Simulation summary

1. zinc-blende CdTe [F-43m]: LDA elastic constant C44 21.25 GPa, Poisson's ratio (Hill average) 0.357, longitudinal speed of sound in a polycrystal 3.352 km/s, transverse speed of sound in a polycrystal 1.579 km/s, elastic Debye temperature 165.1 K; vs lab value: C44 19.5 GPa, Poisson's ratio 0.4, longitudinal speed of sound 3.4 km/s (zincblende, 300 K), transverse speed of sound 1.7 km/s (zincblende, 300 K), Debye temperature 160 K (cubic)
2. ZnAu₂GeS₂Se₂ [Fmm2, no. 42]: SevenNet-l3i5 (machine-learned potential) energy of formation -0.2 eV/atom